GaN (space group P63mc), Ti on Ga's site at the threading edge (a-type) dislocation, Burgers vector 1/3⟨11-20⟩, line along [0001], glide plane (1-100), core structure: 5/7 ring, one defect per 10.4 Å of line
functional: r²SCAN
distance from Ti to its nearest atom (in the bulk, charge +1): 1.93 Å
Löwdin charge of Ti (in the bulk, charge +1): 1.34 e

cubic Cu (space group Fm-3m), Ti_Cu at the 60° 1/2⟨110⟩ dislocation, slip vector 1/2⟨110⟩ on (111), line sense along ⟨110⟩, one defect per 7.6 Å of dislocation length
functional: PBEsol
distance from Ti to its nearest atom (in the bulk): 2.54 Å
Löwdin charge of Ti (in the bulk): -0.13 e

SiC (space group P63mc), Ti on Si's site at the Si core of the basal 90° Shockley partial, 4H polytype, Burgers vector 1/3⟨1-100⟩, line along ⟨11-20⟩, glide plane (0001), core structure: glide set, with the double-period reconstruction, one defect per 12.3 Å of line
functional: r²SCAN
distance from Ti to its nearest atom (in the bulk, charge 0): 2 Å
Löwdin charge of Ti (in the bulk, charge 0): 1.18 e
relaxation volume (in the bulk, charge 0): 5.3 Å³

cubic Al (space group Fm-3m), Ti_Al at the 1/2⟨110⟩ edge dislocation, slip vector 1/2⟨110⟩ on (111), line sense along ⟨112⟩, one defect per 9.8 Å of dislocation length
functional: PBEsol
distance from Ti to its nearest atom (in the bulk): 2.81 Å
Löwdin charge of Ti (in the bulk): 0.49 e

cubic Ni (space group Fm-3m), Ti_Ni at the 1/2⟨110⟩ edge dislocation, slip vector 1/2⟨110⟩ on (111), line sense along ⟨112⟩, one defect per 8.7 Å of dislocation length
functional: RPBE
distance from Ti to its nearest atom (in the bulk): 2.54 Å
Löwdin charge of Ti (in the bulk): 0.14 e
Hirshfeld moment of Ti (in the bulk): 0.29 μB